## copper [Fm-3m, cubic], (111) cleavage through a layer of interstitial B, 4.52 B atoms/nm² (1 per 4 primitive surface cells), charge-neutral supercell, cleaved between atomic layers 2.06 Å apart
PBEsol on rescaled r2SCAN geometries results
remark: not checked against measurements
change in rigid work of separation per B atom relative to the pure crystal: 0.68 eV
critical stress σc for rigid cleavage, estimated at the r²SCAN peak-stress opening: 26.1 GPa
estimated change in peak cohesive stress (σ_max − σ_max,pure)/σ_max,pure at the r2SCAN peak-traction opening: 10.1 %